Computed values

| Compound | Space group | Case | Theory | Result |
|---|---|---|---|---|
| NiPd3O8 | P-3m1 | - | r2SCAN | volume 11.4 Å³/atom |
| ScZrTc$_4$ | F$\bar{4}$3m | spin-orbit: if heavy | isotropic Eliashberg theory in r2SCAN | superconducting temperature by isotropic Eliashberg theory in r2SCAN, with any correction for spin-orbit coupling 19.8 K |